With r²SCAN molecular dynamics, we obtain for one impact of a neutral 25 eV He atom on clean W(100) surface (incident at 90° to the surface plane, undeflected path 1.46 Å from one W and 1.59 Å from a second, both in the topmost layer, target temperature 0 K, depth increasing inward from the highest host atom) (remark: one trajectory, not a mean) a gain in potential energy (at 12.5 fs) of 13.18 eV, a gain in potential energy (at 15.7 fs) of 9.27 eV, a gain in potential energy (at 34.3 fs) of 10.11 eV, a gain in potential energy (at 44.2 fs) of 21.21 eV, a gain in potential energy (at 52.7 fs) of 8.92 eV and a gain in potential energy (at 78.7 fs) of 10.24 eV.
Calculations on one impact of a neutral 50 eV Ar atom on bare Si(100)-p(2×2) surface with asymmetric dimers (incident at 75° from the normal, on a line that passes 0.90 Å from Si at the top and 1.96 Å from Si 0.7 Å below the top, slab at 0 K, depths below the host's highest atom, negative above it) with r²SCAN molecular dynamics (remark: one trajectory, not a mean) yield a gain in potential energy (at 26 fs) of 0.25 eV, a gain in potential energy (at 30.2 fs) of 0.16 eV, a gain in potential energy (at 51.2 fs) of 1.51 eV, a gain in potential energy (at 61.8 fs) of 9.50 eV, a gain in potential energy (at 69.6 fs) of 4.51 eV and a gain in potential energy (at 88.8 fs) of 3.85 eV.